Task: estimate the r2SCAN+U result for a cubic ZnCoFe$_4$O$_8$(100) slab (F$\bar{4}$3m).
Answer: adsorption energy of H on an anion -1.11 eV

Task: estimate the r2SCAN+U result for a monoclinic V$_3$O$_7$(100) slab (C2/c).
Answer: adsorption energy of H on an anion -1.18 eV